{"compound": "NiK₃O₂", "space_group": "No. 136", "method": "r²SCAN", "O NQCC (absolute value) [MHz]": 2.51, "highest NQR transition frequency for O [MHz]": 0.739}